DFT (r2SCAN) predicts that O on N's site in a stack of amorphous Al₂O₃ between TiN(001) electrodes (depth in electrode 4.2 Å (from interface 1), coordination 6 Ti, sheet density 8.6×10¹³ cm⁻²) (remark: one site in one model) has a length of the O atom's shortest bond, to Ti of 2.16 Å and a Bader charge of the O atom of -1.46 e.
DFT (r2SCAN) gives O on N's site in a stack of monoclinic HfO2(010) between TiN(001) electrodes (4.2 Å inside the electrode from interface 2, at a site bonded to 6 Ti, 9.4×10¹³ per cm²) (remark: one site in one model) a length of the O atom's shortest bond, to Ti of 2.18 Å and a Bader charge of the O atom of -1.46 e.
DFT (r2SCAN) gives O on N's site in a stack of amorphous ZrO₂ between TiN(001) electrodes (depth in electrode 4.2 Å (from interface 1), coordination 6 Ti, sheet density 8.6×10¹³ cm⁻²) (remark: one site in one model) a length of the O atom's shortest bond, to Ti of 2.16 Å and a Bader charge of the O atom of -1.47 e.
DFT (r2SCAN) gives O on N's site in a stack of amorphous Ta₂O₅ between TiN(001) electrodes with 5.2 more O per nm² (depth in electrode 4.3 Å (from interface 1), coordination 6 Ti, sheet density 8.6×10¹³ cm⁻²) (remark: one site in one model) a length of the O atom's shortest bond, to Ti of 2.16 Å and a Bader charge of the O atom of -1.47 e.